We ran PET-OMat-S (machine-learned potential) on a neutral Ta-on-Zr antisite in ZrTa2 (space group Fd-3m) (24-atom cell, Zr-rich) and found that its formation enthalpy is 0.19 eV.
When the neutral point defect v(O) (site 3 of 3) in barium lanthanum niobium oxide (Ba2LaNbO6) (space group P21/c) (40-site supercell, all Δμ = 0 relative to the elemental phases) is calculated with PBEsol, the formation enthalpy is 6.30 eV.
We ran r²SCAN on a neutral Ar interstitial in ZrRh5Si (space group P4/mmm) (28-atom cell, from the pure elements) and found that its formation enthalpy is 7.05 eV.
We ran optB88-vdW on the neutral point defect C(i) in Ti4Rh3 intermetallic (space group R-3) (28-atom cell, Rh-rich growth conditions) (remark: doubtful: it includes the strain energy of another functional's geometry) and found that its formation enthalpy is -0.16 eV.